Q: What does r²SCAN give for Sc3RuRh2 (P4/mmm)?
A: The volume is 16 Å³/atom.

Q: What does r2SCAN+U+rVV10 give for TlMnGeCl6 (P312)?
A: The volume is 28 Å³/atom.

Task: estimate the r²SCAN result for Ga4Pt3MgCa2 (P-4m2).
Answer: volume 19 Å³/atom

Task: estimate the r2SCAN+U+rVV10 result for CoKCs2Cl6 (Immm).
Answer: volume 30 Å³/atom

Task: estimate the r2SCAN+U result for Ni2P5O15 (P2/c).
Answer: volume 12 Å³/atom

Q: What does r²SCAN give for Ni3FeB2 (Fmm2)?
A: The volume is 9 Å³/atom.

Task: estimate the r2SCAN+U+rVV10 result for NiK2Cl6 (Fm-3m).
Answer: volume 23 Å³/atom

Task: estimate the r²SCAN result for Pt5YSi (P4/mmm).
Answer: volume 16 Å³/atom

Task: estimate the r²SCAN result for Bi6HgO20As4 (P-1).
Answer: volume 14 Å³/atom

Q: What does r²SCAN give for PtNb2Zr2 (I4/mmm)?
A: The volume is 19 Å³/atom.

Task: estimate the r²SCAN result for Al8Eu3La (R3m).
Answer: volume 22 Å³/atom

Task: estimate the r²SCAN result for HgRaAs2O7 (P-1).
Answer: volume 16 Å³/atom